1. abstraction TS for RhCl(CO)2(g) + SiCl3(g) → Rh(CO)2(g) + SiCl4(g), doublet reaction channel: ωB97X-D3(BJ) Rh-Cl distance (breaking bond) 2.55 Å, Rh-Cl Mayer bond order (breaking bond) 0.42, Si-Cl distance (forming bond) 2.17 Å, Si-Cl Mayer bond order (forming bond) 0.86
2. gas-phase dissociation PbMe⁺ → Pb⁺ + CH3: ωB97M-V//ωB97X-D3(BJ) (remark: not checked against measurements) dissociation energy at 0 K 1.81 eV
3. fourth transition state in the aqueous cleavage of the Si-O bond of Si(OSiH3)2F-OSiH3 (a cluster model of SiO2) by NH3, 3 further explicit waters, etchant at 1 mol/L, associative path; at this point: Si-O breaks: ωB97M-V/SMD//B3LYP-D4 (remark: the vibrations don't confirm a saddle) Si-O Wiberg bond order (bond to the leaving group) 0.07, intrinsic atomic orbital charge on the central Si 1.89 e, intrinsic atomic orbital charge on the leaving O -0.90 e
4. tantalum disilicide (10-10) (P6_422), outer planes as cut: Si2/Ta/Si2/Si at depths of 0.0/0.7/1.3/2.0 Å: rev-vdW-DF2 (remark: not checked against measurements) work function 4.82 eV [measured: TaSi2 (P6222): work function = 4.71 eV (298 K)]